Computed values

Formula, Space group, Case, Theory, Remark, Result
am-In₂O₃, -, "O atom (bonded to 4 In; 2.46 Å from the defect) at an O vacancy holding two H (charge +2; as one H on metal and a hydroxyl; the missing O was bonded to 4 In; nearest metals In at 2.1 Å, In at 2.1 Å, In at 2.4 Å, In at 2.6 Å and In at 3.5 Å)", HSE06 on r²SCAN geometries, such values missed their lab check; a learned potential made the glass, quadrupole coupling C_Q of ¹⁷O -1.86 MHz
amorphous SiO2 with 4.1 OH per nm², -, "band of the symmetric N-C stretch of CH3 bonded to N (one mode per cell) at the reacting site before the step O-H* + O-SiMe2(NMe2)* → (O)2SiMe2* + HNMe2 (earlier: SiMe2(NMe2)2 binds at O-H and loses NMe2 as HNMe2), 1.5 nm² cell", rev-vdW-DF2, "not checked against measurements; one small patch, and a learned potential made the glass", "infrared intensity (per cell, field normal to the surface) 0.0 km/mol"
reaction ScCp2Cl(g) + 5/2 SiH3N(CH3)2(g) → ScSi(s) + 25/4 C2H4(g) + SiH3Cl(g) + 5/2 HCN(g) + 1/2 SiH4(g), -, -, rev-vdW-DF2, "this method missed its lab check, putting depositions too far uphill", electronic reaction energy 8.35 eV; reaction free energy with each gas at 1 bar (200 °C) 2.87 eV; reaction free energy with each gas at 1 bar (300 °C) 1.82 eV; reaction free energy with each gas at 1 bar (400 °C) 0.79 eV
dissociation of adsorbed COH into CO* and H* on Al-terminated Ni₂Al₃(101̄1), -, -, harmonic transition-state theory on RPBE//rev-vdW-DF2, -, "log10 of the forward rate constant in s⁻¹ (200 °C) -1.4; log10 of the forward rate constant in s⁻¹ (300 °C) 1.0; log10 of the forward rate constant in s⁻¹ (400 °C) 2.6; log10 of the backward rate constant in s⁻¹ (300 °C, per site at unit coverages) -3.1"
adsorbate-free Mo (110) facet, -, "C atom (bonded to 3 H and C) of intact adsorbed BuPO3H2, adsorption density 0.65 nm⁻²", PBEsol ΔSCF on r²SCAN+rVV10 geometries, "its lab check passed, but had no case like this", "core-level C 1s binding energy (from the Fermi level, calibrated to one measured line) 284.65 eV"
CH₃CH(CH₃)OH* → CH₃CH(CH₃)O* + H* on EtCp-precovered Ir(111) (1.9 EtCp/nm²), -, periodic surface cell of 1.61 square nanometres, RPBE//rev-vdW-DF2, any barrier to entering the layer is left out, energy of the transition state relative to the gas-phase reactant 0.95 eV
vapor-phase oxidative addition (OA) step RhCl₃ + HBr → RhHBrCl₃, -, -, r²SCAN-D4//ωB97X-D3(BJ), "the same calculation in ωB97M-V missed its lab check on transition metals' reaction enthalpies; a ground state's spin is unsure; a species has a lower, rearranged form", reaction enthalpy at 298 K -18.8 kJ/mol
amorphous InGaZnO_x (In/Ga/Zn molar ratio 1/4/1), -, "Zn atom (bonded to 4 O; 3.88 Å from the defect) at an O vacancy holding one H (charge +1; as H on metal; the missing O was bonded to 1 In and 2 Ga; nearest metals Ga at 2.1 Å, In at 2.5 Å, Ga at 2.6 Å, Ga at 3.2 Å and Ga at 3.4 Å)", r2SCAN, "not checked against measurements; a learned potential made the glass; without the cell's charged background, about 0.2 eV higher per unit of positive charge; with the core hole its sign may differ", initial-state Zn 1s binding-energy shift (relative to its element's mean in the defect-free film) 0.34 eV; initial-state Zn 1s binding-energy shift (relative to the same atom without the defect) 0.17 eV
2H-AlN, -, "C on the N site paired with Ca on the Al site, defect charge -1, electron spin 1/2, point symmetry close to C_3v", PBEsol on HSE06 geometries, -, net spin on all the Al atoms 0.06 electrons; net spin on all the C atoms 0.66 electrons; net spin on all the Ca atoms 0.09 electrons; net spin on all the N atoms 0.20 electrons
[Ru(C₂H₈N₂)₂(OH)(H₂O)]2+ in water, -, "octahedral, doublet, ligand bound by 4 amine N; ligand, in any protonation state: ethylenediamine", B3LYP-D4/C-PCM with 12 explicit outer waters, -, mean bond length from Ru to the ligand's amine N 2.123 Å; mean bond length from Ru to hydroxide 1.973 Å; mean bond length from Ru to water 2.093 Å; number of hydrogen bonds donated to the outer waters 8; number of hydrogen bonds accepted from the outer waters 3
amorphous In-Zn oxide (In:Zn = 1:2), -, "O atom (neighbours Zn at 1.94 Å (which has 4 O), Zn at 1.95 Å (4 O), Zn at 2.06 Å (4 O), In at 2.07 Å (5 O)), defect-free, quenched sample 6, 1 eV broadening, energy scale calibrated to ZnO's measured peak", r²SCAN with a full core hole, not checked against measurements; a learned potential made the glass, peak cross-section of the O K-edge absorption (1st of 2 peaks) 1.04 Mb; peak cross-section of the O K-edge absorption (2nd of 2 peaks) 0.48 Mb
Ru₂Al₃, I4/mmm, "Ge on the Al site, most stable of the symmetry-inequivalent sites, chemical-potential limits from the pure elements or the onset of spontaneous vacancies, other compounds neglected", PBEsol on r²SCAN geometries, not checked against measurements, "solution energy (Ru-rich, Ge from bulk Ge) -0.79 eV; solution energy (Al-rich, Ge from bulk Ge) 0.33 eV"